Calculated properties

When trigonal Zr2Cl3 [P-3m1, No. 164] is calculated with r2SCAN+rVV10, the cell volume per atom is 22 Å^3/atom.

We ran r2SCAN+rVV10 on the (0001) surface of MoTe3O9 [R-3] and found that its specific surface energy is 0.3 J/m².